| Compound | Symmetry | Functional | Remark | Harmonic mean of the directional hole effective masses [m_e] |
|---|---|---|---|---|
| BrINiSe₆ | P1, #1 | r2SCAN+rVV10 | doubtful | 1.584 |
| RbCsS (rubidium cesium sulfide) | F4̄3m, #216 | HLE17 | doubtful | 3.035 |
| BrI₃Nb₂O₂ | P1, #1 | r2SCAN+D3(BJ)-ATM | doubtful | 2.560 |
| Cs4BeAs2 | R-3m | v2-sregTM | - | 1.303 |